* Be13C5N2 (R3m, No. 160): HSE06 calculated energy band gap 1.3 eV
* LiGdHg10Se4S8 (P1, No. 1): HSE06 calculated energy band gap 1.3 eV